Computed values

SrCaIr4Ge4 (Cmmm), biaxially strained by +1% in the (001) plane by r2SCAN → longest Ge–X distance (X = first-shell neighbor) 2.779 angstrom, strain along the (001) plane normal -0.455 %
Y2Ge2O7 (C2/m), biaxially strained by +2% in the (001) plane by HSE06 → longest Ge–X distance (X = first-shell neighbor) 1.753 angstrom, strain along the (001) plane normal -2.256 %
Sr2Ru4Ge2AsP (Amm2) by r2SCAN → longest Ge–X distance (X = first-shell neighbor) 2.436 angstrom
Ge4Sn2S4TeSe (Cm), -1% biaxial strain in the (001) plane by PBEsol → longest Ge–X distance (X = first-shell neighbor) 2.923 angstrom, strain along the (001) plane normal 0.375 %